DFT results

NiMg3O4 (space group Pm-3m) (+3% axial strain along [110] at fixed cross-section) was studied in PBEsol, where its highest zone-centre vibration of the computed cell equals 536.2 cm⁻¹, its largest spin moment on one atom equals 1.298 μB, its energy relative to the unstrained cell equals 8.044 meV/atom and its uniaxial stress, positive in tension equals 9.109 GPa. Within r2SCAN, SrH4O2Cl2 (space group C2/m) is found to have a highest zone-centre vibration of the computed cell of 3617 cm⁻¹. In2Al2P3As (space group Cmm2) was studied in PET-OMat-S+D3(BJ) (machine-learned potential), where its highest zone-centre vibration of the computed cell equals 413.4 cm⁻¹. Zn3MgHg3Se7 (space group P1) was studied in HSE06, where its highest zone-centre vibration of the computed cell equals 283.9 cm⁻¹ and its energy of mixing from Hg3Zn4Se7 and Hg3Mg4Se7 in the R3 structure equals 1.682 meV/atom. Within HSE06, Mg2SbAs3 (space group C2) is found to have a highest zone-centre vibration of the computed cell of 282.8 cm⁻¹ and an energy of mixing from MgAs2 and MgSb2 in the I4122 structure of 6.479 meV/atom. Within r2SCAN, Zn3Mg3SSe2Te3 (space group Pm) is found to have a highest zone-centre vibration of the computed cell of 316.5 cm⁻¹ and an energy of mixing from Zn6SSe2Te3 and Mg6SSe2Te3 in the Pm structure of 15.59 meV/atom. Within r2SCAN, Al2In3Sc3N8 (space group P2/m) is found to have a highest zone-centre vibration of the computed cell of 676.4 cm⁻¹. Within PET-OMat-S (machine-learned potential), SnPb4S2Se3 (space group Imm2) is found to have a highest zone-centre vibration of the computed cell of 189.3 cm⁻¹. Cs4Zn4As3P (space group Imm2) was studied in HSE06, where its highest zone-centre vibration of the computed cell equals 299.2 cm⁻¹ and its energy of mixing from CsZnP and CsZnAs in the P63/mmc structure equals 2.602 meV/atom. Within HSE06, GeC2Si5 (space group I-4) is found to have a highest zone-centre vibration of the computed cell of 728.2 cm⁻¹ and an energy of mixing from Ge3Si5 and C3Si5 in the I-42m structure of 53.79 meV/atom. AuRb2Cs2I3 (space group Cmmm) was studied in r2SCAN, where its highest zone-centre vibration of the computed cell equals 79.55 cm⁻¹. Within PBEsol, HgCdTe2 (space group Pmn21) is found to have a highest zone-centre vibration of the computed cell of 154.3 cm⁻¹ and an energy of mixing from CdTe and HgTe in the P42/mnm structure of 3.861 meV/atom.